Calculated properties

O-vacancy defect near the SiO2–4H-SiC(1-100) interface, 2.0 Å into the amorphous SiO2 from interface 1, at a site bonded to 2 Si
functional: r2SCAN
remark: one site in one model; one charge is only metastable; a nearby site is lower; a lower state of another sort isn't counted; the same calculation in HSE06 missed its lab check
transition level above valence band of 4H-SiC (+2/0): -0.81 eV